Computed values

| Formula | Symmetry | Method | rms vibrational amplitude of tin along a single axis at 298 K with the HSE06 hybrid functional [Å] | Centroid of the Sn partial vibrational density of states (VDOS) in HSE06 [cm-1] |
|---|---|---|---|---|
| SnCdAsP | I212121 | harmonic phonons in HSE06 (as a correction to r2SCAN's) | 0.0979 | 137 |